Crystal & Symmetry & Theory & Drude plasma frequency [eV] & vF,rms [×10⁵ m/s] & Resistivity–mean free path product (ρλ) [×10⁻¹⁶ Ω m²] & min. plasma freq. [eV] & Largest principal plasma frequency [eV] & Figure of merit ρλ along the optimal transport axis [×10⁻¹⁶ Ω m²] \\
\hline
Sc6PtCu2 & Immm, #71 & r²SCAN & 1.93 & 1.79 & 26.4 & 1.82 & 2.03 & 24.4 \\
Cu3GeCl2F6 & C2/m & r2SCAN+U & 0.69 & 1.18 & 138 & 0.36 & 0.99 & 80.0 \\
Ta3CoRu2 & Cmmm & r²SCAN & 3.46 & 3.15 & 14.1 & 2.62 & 3.83 & 11.3 \\
Mn3Pd4Pt & Cmmm, #65 & r²SCAN & 4.43 & 5.44 & 15.4 & 4.14 & 4.58 & 14.9 \\
Y8InSb3Te4 & R-3m, #166 & r2SCAN+rVV10 & 3.28 & 6.55 & 30.4 & 3.24 & 3.30 & 30.0 \\
Hf3Zr3FeAl2 & P-62m & r²SCAN & 3.03 & 2.69 & 17.4 & 1.59 & 4.74 & 8.52 \\
SrPtBi & I41md, #109 & r2SCAN+rVV10 & 3.37 & 5.94 & 26.2 & 3.08 & 3.51 & 23.6 \\
Zr3N2 & Immm, #71 & r²SCAN & 4.28 & 5.13 & 14.5 & 3.34 & 5.52 & 9.27 \\
La2RuAgIn & P21/m & r²SCAN & 2.60 & 3.42 & 26.4 & 2.34 & 2.74 & 24.0 \\
LaIr2Sb2 & P4/nmm, #129 & r²SCAN & 3.66 & 4.31 & 17.0 & 2.74 & 4.04 & 14.5 \\
RuPd2In3 & P4/mmm & r²SCAN & 5.41 & 7.55 & 13.1 & 5.08 & 5.57 & 12.2 \\
LaY3B24 & Pmmm, #47 & r²SCAN & 5.45 & 9.86 & 16.8 & 5.26 & 5.58 & 16.4 \\
Li3Ba2MgBi4 & P-4m2, #115 & r2SCAN+rVV10 & 4.47 & 16.1 & 39.5 & 0.15 & 5.47 & 26.4 \\
CuAg5 & C2/m & r²SCAN & 8.62 & 13.3 & 9.05 & 8.45 & 8.80 & 8.83 \\
ErPd2Si2 & I4/mmm, #139 & r²SCAN & 5.62 & 6.99 & 11.1 & 4.79 & 6.99 & 7.59 \\
Y3Sc & P63/mmc, #194 & r²SCAN & 2.61 & 3.08 & 23.7 & 2.13 & 3.37 & 15.3 \\